DFT results

[learned potential, on a structure that it relaxed and DFT didn't] (001) tetragonal ZrFe2Si2 surface [I4/mmm]: E_ads(H) (MLIP relaxation and energy) = -0.68 eV, E_ads(N) (MLIP relaxation and energy) = -1.16 eV, ΔE_ads(H*) − ΔE_ads(N*) (MLFF energies, MLFF-optimised structures) = 0.48 eV
[r²SCAN+rVV10] Ba2Ge [Pnma], (001) surface: valence band maximum below the vacuum level = 2.15 eV
[HSE06, with the vacuum from r²SCAN+rVV10] (001) monoclinic Nb2WO6(SeO4)2 surface [C2]: E_vac − E_VBM (HSE06) = 9.59 eV, depth of the HSE06 conduction band edge below the vacuum level at the most stable surface = 5.29 eV
[HSE06] monoclinic RbSn2F5 [P21/m]: computed bandgap energy = 4.17 eV
[the study of doping limits (r²SCAN+rVV10, against HSE06's band edges)] rhombohedral RbLuS2 [R-3m]: EF − EV at the p-type doping limit = -0.40 eV, n-type pinning energy below the CBM = -0.65 eV
[r²SCAN+rVV10] (20-1) monoclinic RaBeSe2 surface [C2/m]: valence band maximum below the vacuum level = 4.07 eV
[our DFT code (PBEsol)] Al2O3: α-Al2O3 with 1 O and 1 H added, in charge state −1, structure 8867c4: total energy change from the initial state = -0.68 eV
[HSE06+D3] monoclinic In(TeO3)Cl [P21/c]: magnetic moment = 0.00 μB per atom
[our DFT code (PBE)] Cu/Ir(111) under −1% strain at 150 °C and 10000 Pa: energy change of the most favourable swap with the second atomic layer = 0.69 eV, O + H barrier height = 1.27 eV, log₁₀(t_clean/s) = 1.23
[r2SCAN] tetragonal Sr3Pd13Sb2 [P4/mmm]: mass per unit volume = 9.28 g/cc, energy above the lowest-energy combination of other phases = 114 meV atom⁻¹, cohesive energy per atom = 3.98 eV/atom, DOS at EF = 0.27 per eV per atom
[r2SCAN] CuAl2-type iron digermanide: ΔHf = 0.10 eV/atom
[r2SCAN] Si: silicon with 1 C, 2 O and 1 H added, and 1 Si removed, structure d6726a: total energy change from the initial state = -1.74 eV
[r²SCAN+rVV10] tetragonal thallium hexafluoroaluminate [I4/m]: V/N = 16.8 Å3/atom
[r2SCAN] MgHfIr2Sb2 [P-4m2]: mass per unit volume = 11.08 g/cc, energy above the lowest-energy combination of other phases = 37 meV atom⁻¹, cohesive energy per atom = 5.29 eV/atom, DOS at EF = 0.47 per eV per atom
[VASP (PBEsol with hybrid band edges)] niobium-doped WS2 containing 30 mol% WSe2, with a dopant concentration of 10^20.55 cm⁻³, after growth in 10^0 bar of hydrogen at 1100 °C and anion share 0.8 (remark: hydrogen from H2 or its compound with the anion, whichever gives it the lower chemical potential): log10 hole carrier concentration (cm-3) = 20.55, acceptor level EA = 0.172 eV, log10 dopant solubility [cm^-3] = 20.60, dopant chemical potential relative to saturation = -0.0343 eV
[r²SCAN+rVV10] hexagonal CsC2 [P63/mmc], non-spin-polarized: mass per unit volume = 3.08 g/cc, cohesive energy per atom = 5.41 eV/atom, DOS at EF = 0.45 per eV per atom